DFT results

| compound | symmetry | method | remark | result |
|---|---|---|---|---|
| CaPd5Si | P4/mmm | r2SCAN meta-GGA | - | Pd 4d electron count per atom (filled states) 9.4; DOS-weighted average of E − EF over occupied Pd 4d states -2.64 eV; Si 3p electron count per atom (filled states) 2.7; DOS-weighted average of E − EF over occupied Si 3p states -4.03 eV |
| YFeO3 | R-3c | r2SCAN+U | - | average electron effective mass 22.00 mₑ |
| Cu2GaTeSe2 | Cc | r2SCAN meta-GGA | - | Cu 3d electron count per atom (filled states) 9.7; DOS-weighted average of E − EF over occupied Cu 3d states -2.31 eV; Ga 4s electron count per atom (filled states) 1.1; DOS-weighted average of E − EF over occupied Ga 4s states -7.35 eV; Ga 4p electron count per atom (filled states) 1.7; Te 5s electron count per atom (filled states) 1.8 |
| Y2Ni15Ru2 | R-3m | r2SCAN meta-GGA | - | Fermi-level DOS projected onto Y 4d orbitals (per eV per Y atom) 0.33; Fermi-level DOS projected onto Ni 3d orbitals (per eV per Ni atom) 0.94; Fermi-level DOS projected onto Ru 4d orbitals (per eV per Ru atom) 0.97 |
| Sc4Pd2CuGa | R-3m | r2SCAN meta-GGA | - | ηQ(Ga) 0.00; size of the Ga NMR quadrupolar coupling CQ 2.80 MHz; position of the highest-frequency peak in the gallium NQR spectrum 1.40 MHz |
| LaZr2 | Cmcm | r2SCAN meta-GGA | - | principal EFG component Vzz at the La site -16.5 ×10²¹ V/m²; ηQ(La) 0.05; size of the La NMR quadrupolar coupling CQ 82.1 MHz; position of the highest-frequency peak in the lanthanum NQR spectrum 17.6 MHz |
| Ba3Ga4Sn7 | C2/m | r2SCAN meta-GGA | - | formation energy from the elements -0.38 eV atom⁻¹ |
| Ca2PtCu3Ga4 | P-4m2 | r2SCAN meta-GGA | - | Fermi-level DOS projected onto Ca 3d orbitals (per eV per Ca atom) 0.40; Fermi-level DOS projected onto Pt 5d orbitals (per eV per Pt atom) 0.35; Fermi-level DOS projected onto Cu 3d orbitals (per eV per Cu atom) 0.11; Fermi-level DOS projected onto Ga 4s orbitals (per eV per Ga atom) 0.040; Fermi-level DOS projected onto Ga 4p orbitals (per eV per Ga atom) 0.53 |
| Ag2Co3(P2O7)2 | P-1 | r2SCAN+U | - | paramagnetic Curie–Weiss temperature -1.6 K |
| ScPSe2S2 | P-1 | r2SCAN+rVV10 | - | average Bader volume per Sc atom 10.7 Å³; average Bader volume per P atom 12.4 Å³; average Bader volume per Se atom 33.0 Å³; average Bader volume per S atom 27.4 Å³ |
| Er3Au3Sb4 | I-43d | r2SCAN meta-GGA | 4f levels left out | E_hull 0.0 meV/atom; crystal density 11.04 g/cc; formation energy per atom including spin-orbit coupling -0.895 eV atom⁻¹ |
| CrCoNiRh | Pmmm | r2SCAN meta-GGA | - | saturation magnetic polarisation Js 0.061 T; spin polarisation at the Fermi level 86 % |